DFT results

Within PBEsol (partly with r2SCAN force constants) + T-matrix and Boltzmann transport, Sb substituting for Si (Sb_Si) in β-silicon nitride (charge +1, no free-carrier scattering, 1e20 defects/cm³) (remark: the same calculation in r2SCAN missed its lab check on dopants that give free carriers; the defect's scattering is probably a little low; this method makes the pure crystal's conductivity far too high) is found to have a ⟨τ_ph-def⁻¹⟩ at 2 THz (IFC perturbation only) of 0.43 ns⁻¹, a ⟨τ_ph-def⁻¹⟩ at 3 THz (IFC perturbation only) of 4.8 ns⁻¹, a ⟨τ_ph-def⁻¹⟩ at 4 THz (IFC perturbation only) of 7.7 ns⁻¹, a ⟨τ_ph-def⁻¹⟩ at 6 THz (IFC perturbation only) of 77 ns⁻¹, a ⟨τ_ph-def⁻¹⟩ at 8 THz (IFC perturbation only) of 100 ns⁻¹ and a ⟨τ_ph-def⁻¹⟩ at 12 THz (IFC perturbation only) of 78 ns⁻¹.